Within r2SCAN+rVV10, spinel mercury indium sulfide is found to have a ρ of 5.74 g/cm³, a decomposition energy (negative if stable) of -32 meV atom⁻¹ and a cohesive energy per atom of 3.27 eV atom⁻¹. Experiment gives HgIn2S4 (Fd-3m) a density of 5.79 g/cm³ (spinel).